Calculated properties

Task: estimate the r2SCAN result for La2Pd2GeAs (P-6m2, no. 187) (at a pressure of 2 GPa).
Answer: cell parameter a 4.349 Å, cell length c 8.191 Å, calculated density 7.898 g/cm3, avg. NN distance r_NN 2.750 Å, minimum first-shell distance around La 3.229 Å and maximum distance from La to its first-shell neighbors 3.251 Å

Task: estimate the HSE06 result for ordered In0.75Al0.25As (P3m1, no. 156).
Answer: cell parameter a 4.234 Å, cell length c 13.93 Å, calculated density 5.155 g/cm3, avg. NN distance r_NN 2.570 Å, minimum first-shell distance around As 2.466 Å and maximum distance from As to its first-shell neighbors 2.656 Å

Task: estimate the r2SCAN+D3(BJ) result for ordered Hf0.75Zr0.25S2 (P-3m1, no. 164).
Answer: cell parameter a 7.279 Å, cell length c 5.869 Å, calculated density 5.445 g/cm3 and avg. NN distance r_NN 2.542 Å

Task: estimate the PBEsol result for YGe3 (Cmcm, no. 63).
Answer: cell parameter a 3.990 Å, unit cell dimension b 20.71 Å, cell length c 3.876 Å, calculated density 6.362 g/cm3, avg. NN distance r_NN 2.603 Å and minimum first-shell distance around Y 2.920 Å